DFT results

compound, space group, case, theory, hole mass (harmonic mean over directions) [m_e], energy relative to the unstrained cell [meV/atom], "mean in-plane stress, positive in tension [GPa]"
W3MoS6Te2, Pm, +0.75% (001) biaxial strain, PBE+D3(BJ), 0.788, 1.502, 1.762